First-principles data

TaGe2Sb [R3m] was studied in revPBE, where its mean density of states in a window of roughly ±0.2 eV centred on EF equals 0.572 states/eV per atom and its mean carrier speed at the Fermi energy equals 3.598 10⁵ m/s.
Within EAM (force field), TiWNi3Al3 [R3m] ([11-20], [0001] shear strain component = +3.6%) is found to have an E_strain of 0.497 meV/atom and a shearing stress of 0.318 GPa.
Within RPBE+D3, ordered Mg0.5Hg0.5I2 [P-4m2] (+1.5% biaxial strain parallel to (001)) is found to have an E_strain of 1.107 meV/atom and a mean in-plane stress σ∥ (positive = tensile) of 0.285 GPa.
CsLa2CAs [P4mm] was studied in PBE, where its mean density of states in a window of roughly ±0.2 eV centred on EF equals 0.302 states/eV per atom.
GaAl3P2As2 [Pm] was studied in HSE06@PBE, where its calculated direct band gap equals 2.048 eV.
Within MACE-MPA-0 (machine-learned potential), CuBiTe2 [Pnma] is found to have a mean atomic volume of 30.6 A^3/atom.
Within PBE, Fe3Ni5Zn2 [P4/mmm] (-0.75% biaxial strain parallel to (001)) is found to have a mean atomic volume of 11.6 A^3/atom.
Within PBE+U, LiAgCoF4 [P2] is found to have an E_form of -2.23 eV atom⁻¹.
Within PBEsol, In2Ga5P7 [R3m] (+4.5% [1-100] uniaxial strain) is found to have an average electron effective mass of 0.19 m_e.
Ti2CrPt [Fm-3m] was studied in r²SCAN, where its calculated electronic band gap equals 0.00 eV.
HfTi2VO8 [P-4m2] (+2.4% biaxial strain parallel to (001)) was studied in PBEsol, where its mean atomic volume equals 11.9 A^3/atom.
InGaS2 [Pm] was studied in r²SCAN+D3(BJ), where its average electron effective mass equals 0.23 m_e.
Within PBEsol, Sr2HfTiO6 [P4mm] (+4.5% biaxial strain in the (001) plane, other dimensions held) is found to have an E_strain of 58.26 meV/atom and a mean in-plane stress σ∥ (positive = tensile) of 14.43 GPa.
B12PbSn [P4/mmm] (under 6 GPa pressure) was studied in PW91 (remark: doubtful), where its harmonic mean of the directional hole effective masses equals 0.405 m_e.
Within SevenNet-0+D3(BJ) (machine-learned potential), ordered Hf0.4Zr0.6O2 [R-3m] (under 7.5 GPa pressure) is found to have a mean atomic volume of 10.7 A^3/atom.
Be3CaO4 [I-42m] was studied in r²SCAN+rVV10, where its K0 equals 160 GPa.